[r2SCAN] Gd2 Pb1 Rh2 in Cmmm: volume = 23 Å³ per atom
[r²SCAN+rVV10] C10H23NOZn in P-1: m_e* (19° from [101]) = 0.70 m_0, m_e* (22° from [01−1]) = 1.2 m_0, electron effective mass m* along a direction tilted 17° from the reciprocal axis a* = 4.2 m_0